DFT results

r2SCAN+U predicts that ZnFe2(SeO4)4 (P-1) has a shear modulus of 15 GPa and a Young's modulus of 39 GPa. r2SCAN gives MnAl2GeN4 (Pmn21) a formation energy of -1.0 eV/atom. r2SCAN predicts that In6Al29P36H3 (P3m1) has a volume of 21 Å³/atom. G0W0@r2SCAN (with r2SCAN's spin-orbit coupling added) gives ordered Mg4.5Zn1.5As2Te3 (P3m1) a calculated least direct gap by G0W0 with spin-orbit coupling of 1.66 eV and a calculated excess of the least direct gap over the band gap by G0W0 with spin-orbit coupling of 0.18 eV. HSEsol predicts that Ba3PtO4 (Pmm2) has a volume of 18 Å³/atom. HSE06 without dispersion (on r2SCAN+rVV10's structures) gives lithium hydrogen carbonate (P-1) (scheme: MBD-FI, parts: layers) an exfoliation energy in HSE06 without a dispersion term of 46.9 meV/Å². HSE06+D3 gives AgHgTeI (Pmma) a calculated band gap of 1.9 eV. r2SCAN predicts that KBa3Sn2TaO10 (I4mm) has a calculated band gap of 1.8 eV. r2SCAN predicts that the (170) surface plane of TbFeAl2 (Cmcm) has a work function of 3.3 eV. r2SCAN gives Co10As3 (P63/mmc) a shear modulus of 35 GPa and a Young's modulus of 96 GPa. PBEsol gives Ti2Fe4GeSi (P4/mmm) a volume of 11 Å³/atom. r2SCAN+rVV10 predicts that gallium oxide hydroxide (R3m) has a shear modulus of 49 GPa and a Young's modulus of 130 GPa.